1. InP (space group F-43m), As on In's site at the antiphase boundary on (110), after sliding sideways from the ideal structure, charge 0: r2SCAN Bader charge of As at the site nearest the fault plane 0.08 e, d$_{min}$(As–X) at the site nearest the fault plane, X = any neighboring atom 2.416 Å, arsenic Bader net charge away from the fault (bulk-like site) 0.41 e, As nearest-neighbour distance far from the fault plane 2.521 Å, V$_{rel}$ (far from the fault) 0.3 Å3
2. zinc blende GaAs, B substitutional on As (BAs), charge 0, atom: As with 4 Ga at 2.40 to 2.49 Å, 4.4 Å from the defect: r2SCAN QTAIM atomic charge of As in the ground state -0.66 e, shift in the QTAIM atomic charge of As from its value in the defect-free crystal 0.01 e
3. CuAu-type InGaAs$_{2}$, H at an interstitial site (H$_{\mathrm{i}}$), In and Ga in alternate (001) planes (the real alloy is mostly random), charge +1, atom: As with 1 H at 1.54 Å, 1 Ga at 2.48 Å and 2 In at 2.64 Å, 1.5 Å from the defect: r2SCAN QTAIM atomic charge of As in the ground state -0.26 e, shift in the QTAIM atomic charge of As from its value in the defect-free crystal 0.43 e